- monoclinic ZrO2 [#14], Ta_Zr-Ga_Zr complex, charge -1, spin 1/2, about C1 symmetry, nucleus: Ga with 6 O at 1.92 to 2.23 Å, part of the defect, 3.71 Å from the atom with the most spin: DD-PBE0 on HSE06 geometries CQ(⁶⁹Ga) 10.4 MHz, spin-up minus spin-down electron count in the atom's Voronoi cell 0.002 electrons
- wurtzite GaN, Sc_Ga-Mn_Ga complex, charge 0, spin 2, about Cs symmetry, nucleus: Ga with 4 N at 1.94 to 1.95 Å, 3.28 Å from the atom with the most spin, mean of 2 alike: DD-PBE0 on HSE06 geometries CQ(⁶⁹Ga) 5.17 MHz, spin-up minus spin-down electron count in the atom's Voronoi cell 0.008 electrons
- beta-Ga2O3, Li_i-Ca_Ga complex, charge +1, spin 1/2, on the Ga site with 6 O at a mean 2.00 Å, about C1 symmetry, nucleus: Ga with 6 O at 1.94 to 2.07 Å, 4.39 Å from the atom with the most spin: HSE CQ(⁶⁹Ga) 11.2 MHz, electric field gradient asymmetry parameter 0.25, spin-up minus spin-down electron count in the atom's Voronoi cell 0.000 electrons, d-projected spin magnetization within the atom's PAW sphere 0.001 electrons
- InGaZnO4 [#10], W_In, Ga and Zn ordered in rows, charge +1, spin 1, on the In site with 6 O at a mean 2.19 Å, about C2h symmetry, nucleus: Ga with 5 O at 1.86 to 2.16 Å, 3.61 Å from the atom with the most spin, mean of 2 alike: DD-PBE0 on HSE06 geometries (remark: sensitive to the k-mesh) CQ(⁶⁹Ga) 16.6 MHz, spin-up minus spin-down electron count in the atom's Voronoi cell 0.002 electrons